Computed values

SrPd3Au2 in P6/mmm, neutral Sr-on-Au antisite, 36-atom cell
functional: DFT-PBEsol
density of states within about 0.4 eV of the Fermi level: 0.494 states/eV per atom

intermetallic SrMg₄In₈ in C2/m, neutral Mgᵢ center, 26-atom simulation cell
functional: hybrid DFT (HSE06)
density of states within about 0.4 eV of the Fermi level: 0.383 states/eV per atom

iridium nickel oxide (Ir₂NiO₆) in P4₂/mnm, (100) facet, film thickness 6.6 Å
functional: PBEsol+DMFT
largest lasting moment of a d shell in the paramagnet: 1.563 μB
largest instantaneous moment of a d shell: 1.753 μB

iridium platinum germanide (IrPtGe₂) in P2₁/m, (001) facet, film thickness 12.4 Å
functional: DFT-PBEsol
surface energy: 1.68 J/m2

MnPdTe2 in R3m, sheet, 1 layer
functional: r2SCAN+rVV10
magnetic moment: 0.97 μB/atom

La5FeAg2 in Pbam
functional: PET-OMat-S (machine-learned potential)
remark: without LO-TO splitting
highest zone-center phonon: 126 cm-1

intermetallic La₂PdGa in P4/mmm, (110) facet, film thickness 5.1 Å
functional: hybrid DFT (HSE06)
density of states within about 0.2 eV of the Fermi level: 0.682 states/eV per atom

InRhF6 in R-3, Mn substituting for Rh, 1 in 4
functional: DFT (r2SCAN)
substitution energy: -3.80 eV

scandium gallium oxide (Sc₄Ga₂O) in I4/mmm, (100) facet, film thickness 10.4 Å
functional: DFT (r2SCAN)
surface energy: 1.48 J/m2

zinc metagermanate ilmenite, Mn_Ge center, 1-in-8 replacement
functional: DFT (r2SCAN)
substitution energy: -0.68 eV

magnesium nickel silicide (MgNiSi) in Pnma, Fe_Ni center, 1-in-8 replacement
functional: rMS-RPBEl
density of states within about 0.4 eV of the Fermi level: 0.360 states/eV per atom

hafnium niobium titanium carbide (Hf₂Nb₂TiC₅) in R3m, Mn_Ti center, 1-in-4 replacement
functional: r2SCAN+rVV10
substitution energy: 2.99 eV

Al₂AsSb in Pmc2₁
functional: DFT-PBEsol
remark: doubtful
static dielectric constant: 12.7

vanadium antimonide (V₅Sb₄) in I4/m, (110) facet, film thickness 13.8 Å
functional: hybrid DFT (HSE06)
density of states within about 0.2 eV of the Fermi level: 0.500 states/eV per atom

zirconium fluoride, 2D form
functional: hybrid DFT (HSE06)
calculated widest gap near the Fermi level: 7.968 eV
calculated gap between filled and empty levels: 7.968 eV

intermetallic Ti₅VRh₆ in Immm, (001) facet, film thickness 18.1 Å
functional: DFT (r2SCAN)
calculated band gap: 0.00 eV

gold tin arsenide (AuSnAs) in P1, neutral V_Sn center, 36-atom cell, chemical potentials of the pure elements
functional: PET-MAD-S 1.6 (machine-learned potential)
formation energy: 1.62 eV

Pd8AuSn6 in R-3, (11-20) surface, 7.8 Å film
functional: BEEF-vdW
work function: 4.60 eV

intermetallic MnIrCoAl in F-43m
functional: TM
density of states within about 0.4 eV of the Fermi level: 0.544 states/eV per atom
spin polarisation near the Fermi level: 80.57 %
largest spin moment on one atom: 2.880 μB

calcium palladium silicide (CaPd₃Si₂) in Imm2, Ta_Ca center (site 2 of 2), 1-in-6 replacement
functional: MACE-MPA-0 (machine-learned potential)
substitution energy: 3.16 eV

intermetallic Ba₃SrAu₄ in Im-3m, neutral Nᵢ center, 32-atom cell, chemical potentials of the pure elements
functional: r2SCAN+SOC
remark: doubtful: it includes the strain energy of another functional's geometry
formation energy: 0.27 eV

1T-niobium disulphide in P-3m1, Ge_Nb center, 1-in-9 replacement
functional: r2SCAN+D3(BJ)
substitution energy: 2.79 eV

CaAg2SiSe4 in I222
functional: SevenNet-0 (machine-learned potential)
bulk modulus: 32 GPa

intermetallic TaRu₂RhAl₂ in P4mm, neutral Rh_Ru center (site 2 of 4), 48-atom simulation cell
functional: DFT-PBEsol
density of states within about 0.4 eV of the Fermi level: 0.581 states/eV per atom